Calculated properties

1. CuCsTeBr$_6$ (space group C2, #5): r²SCAN+rVV10 energy above hull 94 meV/atom, cohesive energy 2.54 eV/atom, density 4.10 g/cm³, formation energy with spin-orbit coupling -0.726 eV/atom
2. MoAgSr$_2$O$_6$ (space group P2$_1$/c, #14): r2SCAN meta-GGA mean Bader basin volume (Ag) 14.8 Å³, mean Bader basin volume (Sr) 16.1 Å³, mean Bader basin volume (Mo) 8.4 Å³, mean Bader basin volume (O) 13.3 Å³
3. orthorhombic KAgPO4 (space group #33): r2SCAN meta-GGA mean Bader basin volume (K) 19.1 Å³, mean Bader basin volume (Ag) 17.8 Å³, mean Bader basin volume (P) 3.0 Å³, mean Bader basin volume (O) 16.2 Å³
4. Au$_2$Sr$_3$Si$_4$ (space group C2/m, #12): r2SCAN meta-GGA nearest neighbours (Si–Si) 2.34 Å, nearest neighbours (Au–Si) 2.45 Å, nearest neighbours (Sr–Si) 3.34 Å
5. CuIr5S8 (space group F-43m): r2SCAN meta-GGA interband ε2 (3 eV) 15, interband ε2 (5 eV) 8.4
6. CaNi$_3$C$_4$O$_{12}$ (space group R32, #155): r²SCAN+U mean Bader charge (Ca) 1.66 e, mean Bader charge (Ni) 1.44 e, mean Bader charge (C) 2.39 e, mean Bader charge (O) -1.29 e
7. Al$_3$Ga$_2$Ba$_2$ (space group C2/m, #12): r2SCAN meta-GGA field gradient Vzz (Ba) -4.27 ×10²¹ V/m², field gradient's asymmetry (Ba) 0.46, quadrupole coupling size (Ba) 24.4 MHz, highest NQR line (Ba) 12.6 MHz, field gradient Vzz (Ga) 7.72 ×10²¹ V/m², field gradient's asymmetry (Ga) 0.04
8. InZnRhNi (space group Pmmm, #47): r2SCAN meta-GGA plasma frequency 4.66 eV, rms Fermi velocity 7.07 ×10⁵ m/s, resistivity times mean free path 16.9 ×10⁻¹⁶ Ω m², lowest plasma frequency 4.02 eV, highest plasma frequency 5.67 eV, resistivity times mean free path along best axis 11.3 ×10⁻¹⁶ Ω m²
9. Ta2NbIr3 (space group Imma), 193Ir Mössbauer spectrum: r2SCAN meta-GGA mean isomer shift against Ir metal 0.97 mm/s
10. ZrNb6Cl18 (space group R-3): r²SCAN+rVV10 shifted to the HSE06 gap refractive index at long wavelengths 2.56, electronic permittivity 6.55, refractive index at 589 nm 2.05, birefringence at long wavelengths 0.002, birefringence at 589 nm 0.036, onset of direct absorption at 1 per μm 1.36 eV
11. chalcopyrite AlCuTe$_2$: r²SCAN+rVV10 field gradient Vzz (Cu) 0.38 ×10²¹ V/m², field gradient's asymmetry (Cu) 0.00, quadrupole coupling size (Cu) 2.00 MHz, highest NQR line (Cu) 0.998 MHz, field gradient Vzz (Al) -0.022 ×10²¹ V/m², field gradient's asymmetry (Al) 0.00
12. Y2NbIr4Si3 (space group P-4m2): r2SCAN meta-GGA (remark: metallic, and in good metals electrons carry most of the heat) bulk over shear modulus 2.97, longitudinal sound speed 5.07 km/s, transverse sound speed 2.44 km/s, mean sound speed 2.75 km/s, Debye temperature 316 K, minimum lattice thermal conductivity 0.83 W/(m K)